r2SCAN+rVV10 run on PbAg2C2O6 in P-3, no. 147 finished: density = 5.835 g/cm³, mean distance to the nearest neighbour = 1.583 Å, lattice constant a = 5.473 Å, lattice constant c = 5.956 Å, mean distance from the Pb site to its 6 nearest neighbours = 2.521 Å
r2SCAN+rVV10 run on Ge2CdBr6 in P-31m, no. 162 finished: mean electron effective mass = 0.44 electron masses
MACE-MPA-0 (machine-learned potential) run on Au8Zn2Cd in C2/m, no. 12 finished: lowest optical phonon at the zone centre (negative if imaginary) = 35.79 cm⁻¹
HSE06+D3(BJ) run on Sr3Bi2Se6 in R-3m finished: calculated smallest direct gap = 1.266 eV
WC run on Sr2MnNbO6 in Fm-3m finished: net magnetic moment = 0.37 μB per atom
DFT (LDA) run on Rb3K2CuAsP in R-3m, R-3m order with 0% unlike pairs finished: calculated band gap = 0.54 eV
BEEF-vdW run on LiNb13O33 in C2/m, no. 12, +2.25% shear strain between [100] and [010] (remark: doubtful: the cells may differ in a second way, such as a distortion that only some of them made, so their differences needn't come from the stated change) finished: calculated smallest direct gap = 2.426 eV
PET-OMat-S (machine-learned potential) run on ZrAlGe in Cmcm (remark: without LO-TO splitting) finished: highest zone-center phonon frequency = 308 cm⁻¹
vdW-DF2 run on Cs2InH5 in P4/mmm finished: lowest optical phonon at the zone centre (negative if imaginary) = -44.08 cm⁻¹
SOGGA11 run on CaMgGe in P-62m, no. 189 finished: elastic constant C33 = 84.88 GPa, elastic constant C44 = 35.45 GPa, median energy of the optical transitions = 2.253 eV, Poisson's ratio (Hill average) = 0.156, longitudinal speed of sound in a polycrystal = 5.444 km/s, transverse speed of sound in a polycrystal = 3.475 km/s
DFT (PBEsol) run on Ba4Bi2Se in I4/mmm (remark: doubtful: the gap is so narrow that the bands may be inverted) finished: mean electron effective mass = 0.07 electron masses
DFT (PBEsol) run on WPt5 in Amm2 finished: formation energy = -0.15 eV per atom
HSEsol run on γ-MoNi3 finished: calculated band gap = 0.00 eV
MS-PBEl run on Ti2AlC MAX phase in P63/mmc, +2% uniaxial strain along [0001], other dimensions held finished: density of states within about 0.2 eV of the Fermi level = 0.343 states/eV per atom
DFT (PBEsol) run on Y2SiMoO8 in I-4, no. 82 finished: formation energy = -3.02 eV per atom
MS0 run on CdGeTeO6 in P-31c, no. 163 (remark: doubtful: it includes the strain energy of another functional's geometry) finished: energy relative to the P312 order = -0.566 meV/atom
r2SCAN+rVV10 run on TaW5Ti in Fmm2, no. 42 finished: calculated band gap = 0.00 eV
optB86b-vdW run on Rh4CoSi2 in R-3m, no. 166, spins parallel finished: volume = 13.5 Å³ per atom
DFT (PBEsol) run on CaCu2SiSe3Te in Amm2, Cm order with 41% unlike pairs finished: formation energy = -0.58 eV per atom
DFT (PBEsol) run on Fe4Co4PtNi in Amm2 finished: largest spin moment on one atom = 2.637 μB
r2SCAN+D3(BJ) run on In2Ga4Te3S3 in Cm, no. 8 finished: calculated smallest direct gap = 1.531 eV
MACE-MPA-0 (machine-learned potential) run on SrAg2Pd in Cmcm finished: formation energy = -0.34 eV per atom
PET-OMAD-S (machine-learned potential) run on Ag6Ge2O7 in P2_1, no. 4, +2% uniaxial strain along [001] finished: energy relative to the unstrained cell = 0.343 meV/atom, uniaxial stress, positive in tension = 0.450 GPa
hybrid DFT (HSE06) run on TaB2 in R-3m (remark: doubtful: it includes the strain energy of another functional's geometry) finished: formation energy = -0.74 eV per atom [lab value: TaB2 (P6/mmm): formation enthalpy = -209.2 kJ/mol (298 K)]